GGA-PBE gives ordered Zr0.75Hf0.25O2 (space group P-4m2) a volume of 11.4 Å³/atom.
GGA-PBEsol predicts that YIn5N6 (space group P2/m) (in the unit cell of YSc5N6) has a mean electron mass of 0.13 m_e.